First-principles data

When Hf on Ga's site in zinc-blende GaAs (F-43m) (charge 0, spin 1/2, about D2 symmetry, nucleus: As with 3 Ga at 2.45 to 2.46 Å and 1 Hf at 2.58 Å, 2.58 Å from the atom with the most spin, mean of 4 alike) is calculated with r2SCAN on HSE06 geometries (remark: another electronic state than HSE06's), the ⁷⁵As nuclear quadrupole coupling constant is -105 MHz and the spin density integrated over the atom's Voronoi cell is 0.022 electrons.